First-principles data

With rev-vdW-DF2, we obtain for Rh(hfac)(CO)2 adsorbed on Rh(111) precovered with 11.4 Al per nm² (1.57 nm² cell, hfac: hexafluoroacetylacetonate) (remark: the surface itself rearranges; it may split as it lands; the layer has a lower arrangement that the search missed; the search may have missed a lower arrangement of the layer) a closest Rh(ads)–Al(surf) contact of 2.54 Å, a closest O(ads)–Al(surf) contact of 1.86 Å, a max. Rh-C bond length (adsorbate) of 2.32 Å, a max. C-O bond length (adsorbate) of 1.47 Å, a maximum C-C bond length within the adsorbate of 1.52 Å and a max. C-F bond length (adsorbate) of 1.37 Å.